DFT results

formula, space group, theory, result
Cu3NbTe2Se2, "Cmm2, orthorhombic", hybrid DFT (HSE06), calculated minimum vertical gap between the valence and conduction bands 2.19 eV
intermetallic La2CuIn8, "P4/mmm, tetragonal", DFT (r2SCAN), mass density 7.48 g/cm3; energy relative to competing phases 17 meV atom⁻¹; E_coh 3.25 eV per atom; density of states at the Fermi energy 0.41 per eV per atom